Calculations on InLaBr4 (No. 13) with optB86b-vdW yield a formation energy from the elements of -1.5 eV/atom. With DFT-r2SCAN, we obtain for AlSrSbTe4 (No. 13) a formation energy from the elements of -0.8 eV/atom. Calculations on SnAc3Se3 (No. 5) with r2SCAN+rVV10 yield a formation energy from the elements of -2.0 eV/atom. Calculations on Pb2BF6I (No. 35) with optB86b-vdW yield a formation energy from the elements of -2.4 eV/atom.